Calculated properties

Dion–Jacobson RbCa$_2$Ta$_3$O$_{10}$ was studied in r2SCAN, where its mass per unit volume equals 6.27 g/cm^3, its energy above the convex hull of competing phases equals 38 meV per atom and its E$_{coh}$ equals 6.72 eV atom⁻¹. Ti$_3$Fe$_2$Be in P4/mmm was studied in r2SCAN, where its mass per unit volume equals 5.79 g/cm^3, its energy above the convex hull of competing phases equals 6 meV per atom, its E$_{coh}$ equals 4.74 eV atom⁻¹ and its density of states at the Fermi level equals 0.15 per eV per atom.